AuBiTe<sub>2</sub> [R3m, no. 160] by DFT-PBEsol -> V/N 28.0 Å3/atom
Cu<sub>8</sub>NiPt<sub>3</sub> [Pmmm, no. 47], ε_[100] = +1.5%, uniaxial by EAM (force field) -> V/N 11.8 Å3/atom
monoclinic Cr3Se4 [C2/m] by MS2 -> V/N 19.6 Å3/atom
CoNiSi<sub>4</sub>Zr<sub>2</sub> [Pm, no. 6], (001) plane strained biaxially by -0.75% by DFT-PBEsol -> V/N 14.5 Å3/atom